First-principles data

1. Ta<sub>5</sub>WMo<sub>6</sub> (Immm), (001) surface, 13.5 Å film: r2SCAN density of states within about 0.2 eV of the Fermi energy 0.758 states/eV per atom
2. Ta<sub>2</sub>WB<sub>2</sub>, film with its surfaces parallel to the (100) planes, about 12 Å thick (on the ordered crystal's own axes), with Ti for the outermost Ta: HSE12s density of states within about 0.2 eV of the Fermi energy 0.367 states/eV per atom
3. Sc<sub>5</sub>Fe (C2/m), (100) surface, 20.4 Å film: r2SCAN density of states within about 0.2 eV of the Fermi energy 1.093 states/eV per atom
4. TaW<sub>4</sub>Mo (P-3m1): HSE06 density of states within about 0.2 eV of the Fermi energy 0.278 states/eV per atom
5. Cr2Mn (P-3m1), (0001) surface, 12.2 Å film: HSE06 (remark: doubtful) density of states within about 0.2 eV of the Fermi energy 0.532 states/eV per atom
6. tetragonal MoO<sub>2</sub>, (101) surface, 5.2 Å film: vdW-DF2 density of states within about 0.2 eV of the Fermi energy 0.420 states/eV per atom, maximum spin magnetic moment on a single atom 0.000 μB
7. L12 CrPt3 (Pm-3m), (111) surface, 4.5 Å film: HSE06 density of states within about 0.2 eV of the Fermi energy 0.562 states/eV per atom, spin polarization ratio near the Fermi energy 34.01 %, maximum spin magnetic moment on a single atom 3.541 μB
8. Ti3Ir2Ge3 (P-62m), (10-10) surface, 6.1 Å film: r2SCAN density of states within about 0.2 eV of the Fermi energy 0.749 states/eV per atom
9. Fe<sub>2</sub>Co<sub>2</sub>Al (R-3m): PBEsol density of states within about 0.2 eV of the Fermi energy 0.567 states/eV per atom, spin polarization ratio near the Fermi energy -21.28 %, maximum spin magnetic moment on a single atom 2.410 μB
10. Sc<sub>3</sub>RhAl<sub>3</sub>Sn<sub>2</sub>, film with its surfaces parallel to the (10-10) planes, about 12 Å thick (on the ordered crystal's own axes): r2SCAN density of states within about 0.2 eV of the Fermi energy 0.470 states/eV per atom
11. Cu3Ge (P63/mmc): vdW-DF2 density of states within about 0.2 eV of the Fermi energy 0.270 states/eV per atom
12. YAu<sub>4</sub> (C2/m): r2SCAN density of states within about 0.2 eV of the Fermi energy 0.274 states/eV per atom